Calculated properties

Crystal; System; Theory; Remark; Bader charge of O (ground state) [e]; Bader charge of O (with the core hole, counting its charge) [e]
OH-terminated m-HfO₂(1̄11) (terminal OH: 2.3 nm⁻², bridging OH: 2.3 nm⁻²); "surface O atom (bonded to 2 Hf, and to Zr of the adsorbate; 0.7 Å below the adsorbate-free surface's top heavy atom) beside the adsorbed product of the step O-H* + O-Zr(NMe2)3* → (O)2Zr(NMe2)2* + HNMe2 (earlier: Zr(NMe2)4 binds at O-H and loses NMe2 as HNMe2), areal coverage of 0.76 per square nanometer"; r2SCAN on r2SCAN+rVV10 geometries; the product may have lower forms; -1.29; -0.79